Calculated properties

According to r2SCAN+rVV10//rev-vdW-DF2, MoCl5 adsorbed on Mo(321) precovered with 10.8 NH per nm² (1.11 nm² cell) (remark: the same calculation in rev-vdW-DF2 missed its lab check on clean surfaces; the layer rearranges into a higher form than its reference, and a lower one may exist; an adsorbed state may be short-lived; it may split as it lands) has a change in adsorption energy from the clean surface (positive if weaker) of 3.35 eV.